DFT results

Calculations on In₆Al₇ [R-3m] with DFT-HSE06 (remark: doubtful) yield a density of states N(E) averaged over approximately EF ± 0.4 eV of 0.346 states/eV per atom.
With PET-OMat-S (machine-learned potential), we obtain for a Zn-on-In substitution (Zn_In) (site 4 of 5) in In₅Ga₂As₇ [Cm] (1/15 substitution) a ΔE_sub of 0.32 eV.
Calculations on LaRhGe2 [Cmcm] with DFT-HSE06 yield a calculated electronic band gap of 0.00 eV.
Calculations on Ba₃In₂O₅Cl₂ [I4/mmm] with DFT-HSE06 yield a calculated max. energy gap near EF of 2.930 eV and a calculated HOMO-LUMO gap of 2.930 eV.